{"formula": "a-HfO2 functionalized with OH at 6.7 groups/nm²", "case": "surface Hf atom (bonded to 7 O; 2.6 Å below the adsorbate-free surface's top heavy atom) beside intact adsorbed Sn(NMe2)4, adsorption density 0.84 nm⁻²", "xc": "r2SCAN ΔSCF on r2SCAN+rVV10 geometries", "remark": "its lab check passed, but had no case like this; one small patch, and a learned potential made the glass; at best metastable, as a reacted form is lower; a bond of the surface opens; less sure for a transition metal in a compound", "core-level Hf 4f7/2 binding-energy shift (relative to the substrate's own line) [eV]": 0.57, "initial-state part of the Hf 4f7/2 shift (relative to the substrate's own line) [eV]": 0.43, "final-state (screening) part of the Hf 4f7/2 shift (relative to the substrate's own line) [eV]": 0.14}